formula & space group & system & functional & result \\
\hline
hemimorphite (Zn4Si2O7(OH)2·H2O) & - & - & HSE06 hybrid DFT & computed band gap 5.23 eV \\
GdBiCr2O8(310) & I-4m2, No. 119 & - & r2SCAN+rVV10 & surface energy γ 0.69 J m⁻² \\
ThFe3Al2 & Cmmm, No. 65 & - & r2SCAN meta-GGA & shear elastic modulus 66 GPa; elastic modulus 165 GPa \\
Bi3InTa4O16 & P2, No. 3 & - & HSE06 hybrid DFT & formation energy -2.25 eV atom⁻¹ \\
BiAsO4 & P21/c & (011) surface & r2SCAN meta-GGA & surface energy γ 0.43 J m⁻² \\
ScCoNiSn & F-43m & - & r2SCAN meta-GGA & formation energy -0.47 eV atom⁻¹ \\
SnTe3 & P4/mmm & (114) surface & r2SCAN+rVV10 & surface energy γ 0.29 J m⁻² \\
Y2GaGe2(110) & Immm, No. 71 & - & r2SCAN meta-GGA & surface energy γ 0.97 J m⁻² \\
wurtzite ZnSe & P63mc & bands: hse06, direction: fastest, kelvin: 300, field: 100, length: 50 & ensemble Monte Carlo (on r2SCAN's valleys corrected by HSE06) & electron v_d,max 1.81 10⁷ cm/s; electric field to reach 90% of the maximum electron drift velocity 22 kV/cm; threshold field E_th for peak electron velocity 29 kV/cm; percentage fall in electron velocity from its maximum on doubling the field 33 %; electron drift velocity under an applied field of 100 kV/cm 0.86 10⁷ cm/s; average electron energy at 100 kV/cm 1.122 eV \\
Ta8Os & I4/mmm & (110) surface & r2SCAN meta-GGA & E_ad (intact H2, r2SCAN) -0.26 eV \\
Lu2CTe(0001) & P63/mmc, No. 194 & - & r2SCAN+rVV10 & surface energy γ 1.22 J m⁻² \\
Cd2Si2BiP3(30-1) & C2, No. 5 & - & r2SCAN+rVV10 & surface energy γ 0.73 J m⁻² \\